monolayer CuGaP2S6 with a CuInP2S6-type structure, in a form with the mobile ion in the middle plane, moved towards the other metal, on the polar form's lattice by DFT-r2SCAN (remark: not checked against measurements) => energy difference from the polar phase 254.99 meV per 10-atom cell